Computed values

compound; case; method; remark; result
a free-standing (210) film of 8 cation layers cut from antipolar orthorhombic (Pbca) ZrO2; indexed on a 10.1 × 5.3 × 5.1 Å cell, bare; r²SCAN+rVV10; not checked against measurements; "mean cation q_Bader (cation layer 1 from the surface, two-face average) 2.59 e; mean cation q_Bader (cation layer 2 from the surface, two-face average) 2.66 e; mean cation q_Bader (cation layer 3 from the surface, two-face average) 2.68 e; mean cation q_Bader (cation layer 4 from the surface, two-face average) 2.68 e"
a free-standing (100) film of 4 cation layers cut from antipolar orthorhombic (Pbca) HfO2; indexed on a 10.0 × 5.2 × 5.0 Å cell, bare; r²SCAN+rVV10; "not checked against measurements; it may have no barrier to the lower form; only metastable"; "mean cation q_Bader (cation layer 1 from the surface, two-face average) 2.57 e; mean cation q_Bader (cation layer 2 from the surface, two-face average) 2.65 e"
a free-standing (100) film of 6 cation layers cut from non-polar orthorhombic (Pbcn) Hf0.5Zr0.5O2; indexed on a 4.9 × 5.7 × 5.2 Å cell, Hf and Zr in alternate planes, with 2 H2O taken up on each face per 30 Å² cell; r²SCAN+rVV10; not checked against measurements; "mean cation q_Bader (cation layer 1 from the surface, two-face average) 2.69 e; mean cation q_Bader (cation layer 2 from the surface, two-face average) 2.68 e; mean cation q_Bader (cation layer 3 from the surface, two-face average) 2.68 e"